Calculated properties

r2SCAN+D3(BJ) gives neutral S on the Ge site in trigonal Sn₂GeS₃Se₃ (space group No. 156) (36-atom cell, from the pure elements) a formation energy of 1.74 eV.